Simulation summary

[rev-vdW-DF2] Cr4Ru [I4/m]: density of states within about 0.2 eV of the Fermi level = 1.186 states/eV per atom